Calculated properties

Formula  Case  Functional  Remark  Result
(101)-oriented alpha-cristobalite SiO2 with 4.9 Q3 Si-OH surface sites per nm²  loss peak (mostly the O-H stretch of hydrogen-bonded OH bonded to Si; the higher in wavenumber of 2 such) in the infrared difference spectrum (after less before, reacting groups only, field normal to the surface, 20 cm-1 line width) of the step Ge-O-H* + Hf(NMe2)4 → Ge-O-Hf(NMe2)3* + HNMe2 (earlier: GeCl4 binds at O-H and loses Cl as HCl, then H2O replaces the grafted group's Cl with OH, releasing HCl (three times)), 1.6 nm² cell  r2SCAN+rVV10  not checked against measurements; the product may have lower forms  IR int. loss (normalized per cell, height-matched single line) 160 km/mol
the reaction Ni(EtCp)2* → Ni(cyclo[C(CHCH3)CHCHCHCH])(EtCp)* + H* on Al/Ni-terminated NiAl(110) precovered with 21.9 Ni per nm²  1.64 nm² cell  rev-vdW-DF2  this method missed its lab check on clean surfaces' barriers; the program warned about an electronic state  intrinsic activation energy of the surface step, from the adsorbed reactant 0.63 eV; ETS relative to the gas-phase reactant -1.77 eV
(Li, Ga)-codoped w-ZnO with Li on 16.7% and Ga on 16.7% of cation sites  stress-free, one quasi-random Zn32Li8Ga8O48 cell, single domain  r2SCAN+rVV10  not checked against measurements  e33 1.33 C/m²; e31 -0.59 C/m²; e15 -0.51 C/m²; e31,f -1.25 C/m²
m-ZrO2  Ba substitutional on Zr (Ba(Zr)), net spin 1 μB at charge -1 and 0 μB at charge -2  hybrid DFT (HSE06)  one charge is never the lowest (negative U); such energies were too low in their lab check  vertical photoluminescence energy for electron capture at charge -1 2.19 eV; vertical electron photoionization energy of the defect in charge state -2 5.04 eV
β-SiC  Ta substitutional on Si (Ta(Si)), charge +1  r2SCAN + T-matrix  not checked against measurements; the defect's scattering is probably a little low; a charged defect's resonance can depend on the cell's size  lowest phonon resonance frequency (sharp or broad resonance) in the scattering phase shifts 4.0 THz
β-phase Si3N4 (10-10) surface functionalized with NH2 at 4.5 groups/nm² and NH at 4.5 groups/nm²  etch step (*N)3SiF + HF(g) + NH3(g) → (*N)2SiF2 + *NH + NH3(g) (HF breaking the Si-N back bond, with NH3 as the proton's relay), 1.32 nm² cell  HSE06-D3(BJ)//r2SCAN+rVV10 with a CCSD(T) cluster correction  not checked against measurements; a better way to the gas may need less  desorption energy E_des of the volatile product 0.45 eV
C-decorated Σ3(112)/[1-10] STGB in fcc-Ir  interstitial, 2.76 solute atoms per nm²  LAK + Landauer transport  the same calculation in r2SCAN missed its lab check on pure metals' clean boundaries; may not be converged  ΔγGB (specific resistance change from the clean GB) -0.027 fΩ m²; resistance-area product 0.576 fΩ m²; electron reflection coefficient R (mean) 53.2 %; Landauer conductance divided by cross-sectional area 0.9227 ×10¹⁵ S/m²
isolated F adatom on the bare RuAl(110) surface  -  r2SCAN+rVV10  not checked against measurements; the slab's magnetism may be an artefact  E_ads (vs. isolated atom, negative = bound) -4.596 eV